According to r2SCAN+rVV10, zinc- and titanium-codoped wurtzite AlN, with 25% and 25% of cation sites occupied, respectively (cell and ions relaxed to zero stress, single Al24Zn12Ti12N48 SQS cell) has a density of 4.152 g/cm³, an effective polar phonon frequency (perpendicular to c) of 591 cm-1 and an effective polar phonon frequency (along c) of 522 cm-1.

According to r²SCAN, an O atom (bonded to 2 In and 1 Ga; 3.87 Å from the defect) at interstitial H (charge +1; as a hydroxyl; nearest metals Zn at 2.6 Å, In at 2.6 Å, In at 2.6 Å, Zn at 3.0 Å and Ga at 3.0 Å) in In-Ga-Zn oxide (amorphous, 2:1:1 metal atomic ratio) (remark: not checked against measurements; a learned potential made the glass; without the cell's charged background, about 0.2 eV higher per unit of positive charge; with the core hole its sign may differ) has an initial-state O 1s binding-energy shift (relative to its element's mean in the defect-free film) of -0.48 eV and an initial-state O 1s binding-energy shift (relative to the same atom without the defect) of 0.06 eV.

At the transition-state theory on r2SCAN+rVV10 level, the reaction O-H* + HfCp2Me2 → O-Hf(C5H5)2Me* + CH4 (HfCp2Me2 = bis(cyclopentadienyl)dimethylhafnium) at a full inhibitor layer of bis(dimethylamino)dimethylsilane (bound by SiMe2(NMe2)2 + H* → SiC4H12N* + C2H7N; 2.1 per nm²), less one molecule per cell, on amorphous SiO2 surface with an OH density of 4.1 nm⁻² (1.45 nm² periodic slab, gas held at 10 Pa) (remark: not checked against measurements; one patch of a glass that a learned potential made; the reference layer relaxed to a lower form; the slab has a lower form; with estimated vibrations) shows a Arrhenius activation energy of the reaction from the adsorbed state (250 °C) of 0.77 eV, a log10 of the prefactor of the reaction from the adsorbed state in s⁻¹ (250 °C) of 12.3, a log10 of the rate constant of the reaction from the adsorbed state in s⁻¹ (250 °C) of 4.9, a log10 of the reverse rate constant in s⁻¹ (250 °C) of -9.6, a log10 of the prefactor of desorption of the gaseous product in s⁻¹ (250 °C) of 12.6 and a log10 of the rate constant of desorption of the gaseous product in s⁻¹ (250 °C) of 12.7.

At the PBEsol on r2SCAN+rVV10 geometries level, a polar o-phase (Pca21) Hf0.5Zr0.5O2 (001) film with 2 layers of metal ions and vacuum on both sides (polar c axis, layer-by-layer Hf/Zr ordering, 2 adsorbed H2O per face per 26 Å² surface unit cell) (remark: not checked against measurements; it may have no barrier to the lower form; sensitive to the arrangement of H; only metastable) shows a vacuum level at the polarization's positive face minus that at its negative face of -0.26 eV.

At the RPBE level, Cu (space group Fm-3m) (under [110] uniaxial tensile stress) shows a true tensile stress (at 1% tensile strain) of 1.15 GPa, a true tensile stress (at 2.5% tensile strain) of 2.55 GPa, a true tensile stress (at 5% tensile strain) of 3.98 GPa, a true tensile stress (at 6.2% tensile strain) of 4.31 GPa, a true tensile stress (at 7.5% tensile strain) of 4.43 GPa and a true tensile stress (at 8.8% tensile strain) of 4.32 GPa.

At the rev-vdW-DF2//r2SCAN+rVV10 level, the etch step CH3Cl(g) → CH3 (on 1 O) + Cl (on 1 Ti) (CH3Cl breaking its C-Cl bond) on bare (001) face of tetragonal-phase SrTiO3, terminated by a TiO2 plane (surface area of 1.21 nm² per cell) (remark: not checked against measurements) shows an activation barrier (from the adsorbed state) of 1.26 eV, a transition-state energy (relative to the separated reactants) of 0.70 eV and a reverse barrier of 1.98 eV.

According to r2SCAN molecular dynamics, one impact of a neutral 25 eV H atom on one-layer-thick 2D MoS2 (incident along the normal, aimed at a point 0.1 Å from the highest Mo atom, on a line that passes 1.77 Å from S at the top and 1.80 Å from S at the top, slab at 0 K, depths below the host's highest atom, negative above it) (remark: one trajectory, not a mean) has a distance from the projectile to its nearest atom (at 5.2 fs) of 0.80 Å, a distance from the projectile to its nearest atom (at 6.3 fs) of 1.35 Å, a distance from the projectile to its nearest atom (at 7.3 fs) of 1.60 Å, a distance from the projectile to its nearest atom (at 8.2 fs) of 1.76 Å, a distance from the projectile to its nearest atom (at 10 fs) of 2.56 Å and a distance from the projectile to its nearest atom (at 11 fs) of 3.08 Å.

According to CCSD(T)//ωB97X-D3(BJ), the gas-phase electron-impact dissociative ionization Hf(NCO) + e⁻ → NCO⁺ + Hf + 2e⁻ (remark: not checked against measurements; an atom's spin-orbit lowering may be too small) has a thermochemical threshold energy at 0 K of 17.00 eV.